r2SCAN ΔSCF predicts that a C–Sn defect pair (C_Ge–Sn_Ge) in Ge (at the measured lattice, charge 0, atom: Sn with 1 C at 2.27 Å and 3 Ge at 2.62 Å, part of the defect) (remark: such values missed their lab check, which had only other elements; one k-point can split like atoms by about 0.3 eV) has a Sn 3d core-level shift with respect to Sn_Ge in the 0 charge state of 0.29 eV, an initial-state term of ΔE_B(Sn 3d) (reference: Sn on the Ge site, defect charge 0) of 0.24 eV and a core-hole screening contribution to the Sn 3d binding-energy shift with respect to substitutional Sn_Ge with charge 0 of 0.05 eV.